AlN (aluminum nitride), vanadium substituting for Al, total magnetic moment 1 μB for q = +1 and 2 μB for q = 0 by hybrid DFT (HSE06) (remark: such energies were too low in their lab check) -> E<sub>em</sub> for electron capture at q = +1 (vertical, if radiative) 2.46 eV, vertical optical transition energy for electron ionization at q = 0 4.11 eV, vertical luminescence energy for valence-band hole capture, initial defect charge 0 1.48 eV, optical ionization energy (vertical) for hole detrapping from charge +1 3.13 eV
monoclinic hafnia (space group P2<sub>1</sub>/c, #14), pair made of W substituting for Hf and a vacancy on the O sublattice (W<sub>Hf</sub>–V<sub>O</sub>), 3-coordinate O site, mean O–Hf bond length 2.08 Å, spin-only moments 1 μB (charge +3) and 2 μB (charge +2) by DD-r2SCAN (remark: the spin is unsure; the pair isn't bound at some charges; such values missed their lab check) -> E<sub>em</sub> for electron capture at q = +3 (vertical, if radiative) 2.26 eV, vertical optical transition energy for electron ionization at q = +2 4.46 eV
monoclinic zirconium dioxide (space group P2<sub>1</sub>/c, #14), Zr self-interstitial (Zr<sub>i</sub>), total magnetic moment 0 μB for q = +2 and 1 μB for q = +1 by DD-r2SCAN (remark: a lower electronic state was found; such values missed their lab check) -> E<sub>em</sub> for electron capture at q = +2 (vertical, if radiative) 0.87 eV, vertical optical transition energy for electron ionization at q = +1 2.39 eV
rutile titania, Rh substituting for Ti (Rh<sub>Ti</sub>), magnetic moment 2 μB in charge state +1 and 1 μB in charge state 0, metastable configuration in charge states +1 and 0 by DD-r2SCAN (remark: depends on the cell's size; the host also self-traps holes; such values missed their lab check) -> vertical luminescence energy for valence-band hole capture, initial defect charge 0 0.25 eV, optical ionization energy (vertical) for hole detrapping from charge +1 1.61 eV
3C-silicon carbide, Mo substituting for Si (Mo<sub>Si</sub>), total magnetic moment 1 μB for q = +1 and 2 μB for q = 0 by DD-r2SCAN (remark: such values missed their lab check) -> E<sub>em</sub> for electron capture at q = +1 (vertical, if radiative) 0.95 eV, vertical optical transition energy for electron ionization at q = 0 1.62 eV, vertical luminescence energy for valence-band hole capture, initial defect charge 0 0.99 eV, optical ionization energy (vertical) for hole detrapping from charge +1 1.65 eV
BN (space group F-43m), Zn on B's site, net spin 1 μB at charge 0 and 0 μB at charge -1 by DFT (r2SCAN) (remark: such energies were too low in their lab check) -> E<sub>em</sub> for electron capture at q = 0 (vertical, if radiative) 4.09 eV, vertical optical transition energy for electron ionization at q = -1 4.64 eV, vertical luminescence energy for valence-band hole capture, initial defect charge -1 0.36 eV, optical ionization energy (vertical) for hole detrapping from charge 0 0.91 eV
corundum (aluminum oxide), pair made of La substituting for Al and a vacancy on the O sublattice (La<sub>Al</sub>–V<sub>O</sub>), overall spin moment 0 μB when the defect charge is +2, 1 μB when it is +1, metastable arrangement when it is +1 by hybrid DFT (HSE06) (remark: such energies were too low in their lab check) -> E<sub>em</sub> for electron capture at q = +2 (vertical, if radiative) 2.31 eV, vertical optical transition energy for electron ionization at q = +1 5.21 eV, vertical luminescence energy for valence-band hole capture, initial defect charge +1 2.91 eV, optical ionization energy (vertical) for hole detrapping from charge +2 5.81 eV
GaP (gallium(III) phosphide), vanadium substituting for Ga, total magnetic moment 2 μB for q = 0 and 3 μB for q = -1 by DD-r2SCAN (remark: such values missed their lab check) -> E<sub>em</sub> for electron capture at q = 0 (vertical, if radiative) 0.53 eV, vertical optical transition energy for electron ionization at q = -1 0.91 eV, vertical luminescence energy for valence-band hole capture, initial defect charge -1 1.45 eV, optical ionization energy (vertical) for hole detrapping from charge 0 1.83 eV